Computed values

Crystal	Space group	Method	Largest local moment [μ_B]	Saturation magnetization [T]	Absolute value of the spin polarization at E_F [%]	Energy of the lowest non-ferromagnetic order relative to the ferromagnetic state [meV per magnetic atom]
orthorhombic CeNb3O9	No. 46	DFT (r2SCAN)	0.83	0.00	0.0	-6